- ordered Cd<sub>0.4</sub>Hg<sub>0.4</sub>Zn<sub>0.2</sub>Te [I-4m2, no. 119]: SevenNet-l3i5 (machine-learned potential) elastic stiffness constant C<sub>44</sub> 19.10 GPa, Hill-averaged Poisson ratio 0.334, polycrystalline longitudinal elastic wave velocity v<sub>l</sub> 2.909 km s⁻¹, aggregate shear-wave velocity V<sub>S</sub> 1.454 km s⁻¹, Debye temperature from elastic constants 148.2 K